{"compound": "Mg3In2Sn3", "space_group": "C2, No. 5", "method": "DFT-r2SCAN", "Bader partial charge averaged over Mg sites [e]": 1.43, "Bader partial charge averaged over In sites [e]": -0.58, "Bader partial charge averaged over Sn sites [e]": -1.04}